DFT results

Task: estimate the HSE06-D3(BJ)//r²SCAN+rVV10 result for the etch step (*O)3SiCl + Cl2(g) → (*O)2SiCl2 + *OCl (Cl2 breaking the Si-O back bond) on single-silanol-terminated (101) surface of α-cristobalite SiO2 with a hydroxyl density of 4.9 nm⁻² (A_cell = 1.63 nm²) (remark: not checked against measurements).
Answer: adsorption energy E_ads before reaction (negative = exothermic) -0.36 eV, product energy relative to the separated reactants 2.11 eV and reaction energy at the most favourable site found (product relative to separated reactants) 2.02 eV

Task: estimate the RPBE//r²SCAN+rVV10 result for the reaction C2H2(g) → C2H2* (addition to dangling bonds; one C atom bonds to each site) at neighbouring atoms of two dimers in one row (bare Si and bare Si) on clean Si(001)-(2×1) surface (in-plane supercell area 2.36 nm²) (remark: not checked against measurements).
Answer: E_ads before reaction (negative = bound) -0.16 eV